{"compound": "ZrPd7Sb2", "space_group": "I4/mmm, tetragonal", "method": "r2SCAN", "mean atomic volume [Å³ per atom]": 18}
{"compound": "K3NaCu2H6", "space_group": "P-3m1, trigonal", "method": "r2SCAN", "mean atomic volume [Å³ per atom]": 17}